## Li2Mn(SO4)2 in P21/c
r2SCAN+U results
single-crystal elastic constant C11: 91.1 GPa
single-crystal elastic constant C12: 39.1 GPa
single-crystal elastic constant C13: 28.3 GPa
single-crystal elastic constant C22: 85.7 GPa
single-crystal elastic constant C23: 33.1 GPa
single-crystal elastic constant C33: 64.8 GPa

## V2FePd6 in Fmmm
r²SCAN results
single-crystal elastic constant C44: 88.7 GPa
single-crystal elastic constant C55: 116 GPa
single-crystal elastic constant C66: 91.8 GPa

## MnAlGeO5 in No. 58
r2SCAN+U results
single-crystal elastic constant C44: 64.2 GPa
single-crystal elastic constant C55: 49.8 GPa
single-crystal elastic constant C66: 90.2 GPa

## Ca3InAs3 in No. 62
r2SCAN+rVV10 results
single-crystal elastic constant C44: 36.4 GPa
single-crystal elastic constant C55: 33.8 GPa
single-crystal elastic constant C66: 33.7 GPa

## Ca2Ir2ZnAl3 in Cm
r²SCAN results
single-crystal elastic constant C44: 59.8 GPa
single-crystal elastic constant C55: 30.5 GPa
single-crystal elastic constant C66: 29.8 GPa
single-crystal elastic constant C15: -2.9 GPa
single-crystal elastic constant C25: 0.9 GPa
single-crystal elastic constant C35: 6.0 GPa

## CuMg2Co3O8 in No. 160
r2SCAN+U results
single-crystal elastic constant C11: 335 GPa
single-crystal elastic constant C12: 143 GPa
single-crystal elastic constant C13: 119 GPa
single-crystal elastic constant C33: 313 GPa
single-crystal elastic constant C44: 43.9 GPa
single-crystal elastic constant C14: 21.8 GPa

## C11H17NO3 in No. 1
r2SCAN+rVV10 results
single-crystal elastic constant C44: 8.4 GPa
single-crystal elastic constant C55: 10.7 GPa
single-crystal elastic constant C66: 4.0 GPa
single-crystal elastic constant C14: -2.7 GPa
single-crystal elastic constant C15: 0.2 GPa
single-crystal elastic constant C16: -1.8 GPa

## Co2Ni6Ir in No. 12
r²SCAN results
single-crystal elastic constant C11: 372 GPa
single-crystal elastic constant C12: 179 GPa
single-crystal elastic constant C13: 127 GPa
single-crystal elastic constant C22: 298 GPa
single-crystal elastic constant C23: 209 GPa
single-crystal elastic constant C33: 356 GPa